First-principles data

At the DFT-PBE level, KCuH₂Te₂ (Pm) shows a mean Cu-site bond distance (CN = 10) of 3.033 Å.